Boltzmann equation in r2SCAN, with W's mass set to 48 run on cubic Be4WO7 [F-43m, cubic], temperature: 300, mass of: W, mass: 48.0 finished: average lattice thermal conductivity at 300 K (BTE, r2SCAN) with the atomic mass of one element changed = 58.61 W/(m·K), largest principal value of the r2SCAN BTE lattice thermal conductivity tensor at 300 K with the mass of one element artificially altered = 58.61 W/(m·K), lattice thermal conductivity along the least conductive direction at 300 K (BTE, r2SCAN, one element's atomic mass modified) = 58.61 W/(m·K), ratio of maximum to minimum directional lattice thermal conductivity at 300 K from the Boltzmann transport equation with r2SCAN and an altered atomic mass for one element = 1.00, κ_lat (avg., isotopically pure, 300 K, r2SCAN-BTE, mass of one element modified) = 58.95 W/(m·K), mean phonon Γ/ω at 300 K (r2SCAN BTE, atomic mass of one species altered) = 0.53 %
Boltzmann equation in r2SCAN+D4, with Zr's mass set to 178.5 run on monoclinic ordered Hf0.5Zr0.5Se0.5S2.5 [Pm, monoclinic], temperature: 300, mass of: Zr, mass: 178.5 finished: average lattice thermal conductivity at 300 K (BTE, r2SCAN) with the atomic mass of one element changed = 9.41 W/(m·K), largest principal value of the r2SCAN BTE lattice thermal conductivity tensor at 300 K with the mass of one element artificially altered = 18.37 W/(m·K), lattice thermal conductivity along the least conductive direction at 300 K (BTE, r2SCAN, one element's atomic mass modified) = 1.16 W/(m·K), ratio of maximum to minimum directional lattice thermal conductivity at 300 K from the Boltzmann transport equation with r2SCAN and an altered atomic mass for one element = 15.80, κ_lat (avg., isotopically pure, 300 K, r2SCAN-BTE, mass of one element modified) = 9.57 W/(m·K), mean phonon Γ/ω at 300 K (r2SCAN BTE, atomic mass of one species altered) = 1.32 %
Boltzmann equation in r2SCAN, with Te's mass set to 79 run on NaSmTe2 [R-3m], temperature: 300, mass of: Te, mass: 79.0 finished: average lattice thermal conductivity at 300 K (BTE, r2SCAN) with the atomic mass of one element changed = 1.88 W/(m·K), largest principal value of the r2SCAN BTE lattice thermal conductivity tensor at 300 K with the mass of one element artificially altered = 2.35 W/(m·K), lattice thermal conductivity along the least conductive direction at 300 K (BTE, r2SCAN, one element's atomic mass modified) = 0.95 W/(m·K), ratio of maximum to minimum directional lattice thermal conductivity at 300 K from the Boltzmann transport equation with r2SCAN and an altered atomic mass for one element = 2.48, κ_lat (avg., isotopically pure, 300 K, r2SCAN-BTE, mass of one element modified) = 1.92 W/(m·K), mean phonon Γ/ω at 300 K (r2SCAN BTE, atomic mass of one species altered) = 2.80 %
Boltzmann equation in r2SCAN, with Li's mass set to 64 run on tetragonal LiAlTe2 [I-42d, tetragonal], temperature: 300, mass of: Li, mass: 64.0 finished: average lattice thermal conductivity at 300 K (BTE, r2SCAN) with the atomic mass of one element changed = 3.73 W/(m·K), largest principal value of the r2SCAN BTE lattice thermal conductivity tensor at 300 K with the mass of one element artificially altered = 4.14 W/(m·K), lattice thermal conductivity along the least conductive direction at 300 K (BTE, r2SCAN, one element's atomic mass modified) = 3.52 W/(m·K), ratio of maximum to minimum directional lattice thermal conductivity at 300 K from the Boltzmann transport equation with r2SCAN and an altered atomic mass for one element = 1.18, κ_lat (avg., isotopically pure, 300 K, r2SCAN-BTE, mass of one element modified) = 3.80 W/(m·K), mean phonon Γ/ω at 300 K (r2SCAN BTE, atomic mass of one species altered) = 1.23 %
Boltzmann equation in r2SCAN, with Hg's mass set to 69.7 run on monoclinic Cu2HgSnTeS3 [Cm, monoclinic], temperature: 300, mass of: Hg, mass: 69.7 (remark: without scattering by electrons) finished: average lattice thermal conductivity at 300 K (BTE, r2SCAN) with the atomic mass of one element changed = 2.51 W/(m·K), largest principal value of the r2SCAN BTE lattice thermal conductivity tensor at 300 K with the mass of one element artificially altered = 2.81 W/(m·K), lattice thermal conductivity along the least conductive direction at 300 K (BTE, r2SCAN, one element's atomic mass modified) = 2.08 W/(m·K), ratio of maximum to minimum directional lattice thermal conductivity at 300 K from the Boltzmann transport equation with r2SCAN and an altered atomic mass for one element = 1.35, κ_lat (avg., isotopically pure, 300 K, r2SCAN-BTE, mass of one element modified) = 2.53 W/(m·K), κ_L along a at 300 K (BTE, r2SCAN, one element's mass modified) = 2.64 W/(m·K)
Boltzmann equation in r2SCAN+rVV10, with Ag's mass set to 63.5 run on Y5AgTe4 [I4/m], temperature: 300, mass of: Ag, mass: 63.5 (remark: without scattering by electrons; metallic, and in good metals electrons carry most of the heat; the lattice part leaves out scattering by electrons, so may be too high) finished: average lattice thermal conductivity at 300 K (BTE, r2SCAN) with the atomic mass of one element changed = 14.03 W/(m·K), largest principal value of the r2SCAN BTE lattice thermal conductivity tensor at 300 K with the mass of one element artificially altered = 18.03 W/(m·K), lattice thermal conductivity along the least conductive direction at 300 K (BTE, r2SCAN, one element's atomic mass modified) = 12.04 W/(m·K), ratio of maximum to minimum directional lattice thermal conductivity at 300 K from the Boltzmann transport equation with r2SCAN and an altered atomic mass for one element = 1.50, κ_lat (avg., isotopically pure, 300 K, r2SCAN-BTE, mass of one element modified) = 14.27 W/(m·K), κ_L along a at 300 K (BTE, r2SCAN, one element's mass modified) = 12.04 W/(m·K)
Boltzmann equation in r2SCAN, with As's mass set to 28.1 run on zircon-type YAsO4, temperature: 300, grain: 20, mass of: As, mass: 28.1 finished: average lattice thermal conductivity at 300 K (BTE, r2SCAN) with the atomic mass of one element changed = 13.49 W/(m·K), largest principal value of the r2SCAN BTE lattice thermal conductivity tensor at 300 K with the mass of one element artificially altered = 16.71 W/(m·K), lattice thermal conductivity along the least conductive direction at 300 K (BTE, r2SCAN, one element's atomic mass modified) = 11.87 W/(m·K), ratio of maximum to minimum directional lattice thermal conductivity at 300 K from the Boltzmann transport equation with r2SCAN and an altered atomic mass for one element = 1.41, κ_lat (avg., isotopically pure, 300 K, r2SCAN-BTE, mass of one element modified) = 13.50 W/(m·K), mean phonon Γ/ω at 300 K (r2SCAN BTE, atomic mass of one species altered) = 1.39 %
Boltzmann equation in r2SCAN, with Ba's mass set to 40 run on tetragonal BaY2PdO5 [P4/mbm, tetragonal], temperature: 300, mass of: Ba, mass: 40.0 finished: average lattice thermal conductivity at 300 K (BTE, r2SCAN) with the atomic mass of one element changed = 3.71 W/(m·K), largest principal value of the r2SCAN BTE lattice thermal conductivity tensor at 300 K with the mass of one element artificially altered = 4.79 W/(m·K), lattice thermal conductivity along the least conductive direction at 300 K (BTE, r2SCAN, one element's atomic mass modified) = 3.17 W/(m·K), ratio of maximum to minimum directional lattice thermal conductivity at 300 K from the Boltzmann transport equation with r2SCAN and an altered atomic mass for one element = 1.51, κ_lat (avg., isotopically pure, 300 K, r2SCAN-BTE, mass of one element modified) = 3.73 W/(m·K), mean phonon Γ/ω at 300 K (r2SCAN BTE, atomic mass of one species altered) = 3.08 %
Boltzmann equation in r2SCAN, with Cd's mass set to 200.6 run on orthorhombic Cu2CdSiS4 [Pmn2_1, orthorhombic], temperature: 300, mass of: Cd, mass: 200.6 finished: average lattice thermal conductivity at 300 K (BTE, r2SCAN) with the atomic mass of one element changed = 3.21 W/(m·K), largest principal value of the r2SCAN BTE lattice thermal conductivity tensor at 300 K with the mass of one element artificially altered = 3.65 W/(m·K), lattice thermal conductivity along the least conductive direction at 300 K (BTE, r2SCAN, one element's atomic mass modified) = 2.62 W/(m·K), ratio of maximum to minimum directional lattice thermal conductivity at 300 K from the Boltzmann transport equation with r2SCAN and an altered atomic mass for one element = 1.39, κ_lat (avg., isotopically pure, 300 K, r2SCAN-BTE, mass of one element modified) = 3.26 W/(m·K), mean phonon Γ/ω at 300 K (r2SCAN BTE, atomic mass of one species altered) = 3.26 %
Boltzmann equation in r2SCAN, with Zn's mass set to 9 run on ZnBeO2 [I-42d], temperature: 300, grain: 20, mass of: Zn, mass: 9.0 finished: average lattice thermal conductivity at 300 K (BTE, r2SCAN) with the atomic mass of one element changed = 77.21 W/(m·K), largest principal value of the r2SCAN BTE lattice thermal conductivity tensor at 300 K with the mass of one element artificially altered = 80.26 W/(m·K), lattice thermal conductivity along the least conductive direction at 300 K (BTE, r2SCAN, one element's atomic mass modified) = 71.11 W/(m·K), ratio of maximum to minimum directional lattice thermal conductivity at 300 K from the Boltzmann transport equation with r2SCAN and an altered atomic mass for one element = 1.13, κ_lat (avg., isotopically pure, 300 K, r2SCAN-BTE, mass of one element modified) = 78.55 W/(m·K), mean phonon Γ/ω at 300 K (r2SCAN BTE, atomic mass of one species altered) = 0.39 %
Boltzmann equation in r2SCAN+D4, with S's mass set to 127.6 run on monoclinic Ge2S3 [C2, monoclinic], temperature: 300, mass of: S, mass: 127.6 finished: average lattice thermal conductivity at 300 K (BTE, r2SCAN) with the atomic mass of one element changed = 1.24 W/(m·K), largest principal value of the r2SCAN BTE lattice thermal conductivity tensor at 300 K with the mass of one element artificially altered = 1.69 W/(m·K), lattice thermal conductivity along the least conductive direction at 300 K (BTE, r2SCAN, one element's atomic mass modified) = 0.58 W/(m·K), ratio of maximum to minimum directional lattice thermal conductivity at 300 K from the Boltzmann transport equation with r2SCAN and an altered atomic mass for one element = 2.92, κ_lat (avg., isotopically pure, 300 K, r2SCAN-BTE, mass of one element modified) = 1.25 W/(m·K), mean phonon Γ/ω at 300 K (r2SCAN BTE, atomic mass of one species altered) = 1.60 %
Boltzmann equation in r2SCAN+rVV10, with Se's mass set to 127.6 run on tetragonal ordered BeTe0.75Se0.25 [P-4m2, tetragonal], temperature: 300, mass of: Se, mass: 127.6 finished: average lattice thermal conductivity at 300 K (BTE, r2SCAN) with the atomic mass of one element changed = 47.52 W/(m·K), largest principal value of the r2SCAN BTE lattice thermal conductivity tensor at 300 K with the mass of one element artificially altered = 50.92 W/(m·K), lattice thermal conductivity along the least conductive direction at 300 K (BTE, r2SCAN, one element's atomic mass modified) = 40.71 W/(m·K), ratio of maximum to minimum directional lattice thermal conductivity at 300 K from the Boltzmann transport equation with r2SCAN and an altered atomic mass for one element = 1.25, κ_lat (avg., isotopically pure, 300 K, r2SCAN-BTE, mass of one element modified) = 66.47 W/(m·K), mean phonon Γ/ω at 300 K (r2SCAN BTE, atomic mass of one species altered) = 0.40 %